With r2SCAN with semicore states, we obtain for an O atom (bonded to 2 In, 1 Ga and 1 Zn at 1.90 to 2.25 Å) in amorphous InGaZnO₄ generated with a cooling rate of 3 K/ps (defect-free quenched configuration #7) (remark: such values missed their lab check; a learned potential made the glass) a quadrupole coupling C_Q of ¹⁷O of 4.29 MHz.